Computed values

Q: What does HSE06+BSE give for Ta2BaO6 (P4/mmm, tetragonal)?
A: The real part of the complex refractive index at 589 nm with excitonic effects is 2.347.

Q: What does SCAN give for Li2AuHf (F-43m, cubic)?
A: The DOS within ~0.2 eV of E_F is 1.198 states/eV per atom and the mean carrier speed at the Fermi energy is 1.457 10⁵ m/s.

Task: estimate the PET-MAD-S 1.6 (machine-learned potential) result for GaZnAg2 (Fmmm, orthorhombic).
Answer: maximum phonon frequency at Γ (simulation cell) 178.1 cm⁻¹

Task: estimate the optB88-vdW+U result for ZnCaO2 (P4/mmm, tetragonal) (remark: without LO-TO splitting).
Answer: top zone-centre optical mode 545 cm⁻¹